PET-OMat-S (machine-learned potential) gives Zr3Fe2Cu (Cmmm) ((001)-plane biaxial strain: -1%) a volume per atom of 16.2 Å3/atom.
DFT (LDA) gives BaCdAsF (P4/nmm) a volume per atom of 21.9 Å3/atom.
DFT (PBEsol) predicts that pseudobrookite-type Al2TiO5 (+2% uniaxial strain parallel to [001]) has a volume per atom of 10.3 Å3/atom.
r²SCAN+SOC predicts that La2BiTe (Cmme) has a volume per atom of 35.5 Å3/atom.
PET-OMAD-S (machine-learned potential) predicts that Pb6CdS7 (I4/mmm) ((001)-plane biaxial strain: -1%) has a volume per atom of 24.6 Å3/atom.
MACE-MPA-0 (machine-learned potential) gives ZrTiO4 (I-4m2) a volume per atom of 13.4 Å3/atom.
MACE-MPA-0 (machine-learned potential) gives MoMnNi6 (P-6m2) a volume per atom of 11.7 Å3/atom.
DFT (r2SCAN) predicts that Ta4Ru2NiAl9 (P4mm) has a volume per atom of 15.1 Å3/atom.
r²SCAN+SOC predicts that Y2Cu4As5 (I4/mmm) (+1.6% uniaxial strain parallel to [110]) has a volume per atom of 17.9 Å3/atom.
PET-OMat-S (machine-learned potential) predicts that ZrNb (Pmm2) has a volume per atom of 20.4 Å3/atom.
DFT (PBEsol) predicts that CuAgAl2Te4 (Ama2) has a volume per atom of 28.6 Å3/atom.
PET-OMat-S (machine-learned potential) gives ZnSnCl6 (R-3) ((0001)-plane biaxial strain: +1.5%) a volume per atom of 25.0 Å3/atom.